First-principles data

[LDA] Fe2NiAs (I4/mmm, no. 139), (100) surface, 3.5 Å slab: net magnetic moment = 1.56 μB per atom
[GAM] monoclinic TbHO2, (010) surface, 3.6 Å slab: net magnetic moment = 1.50 μB per atom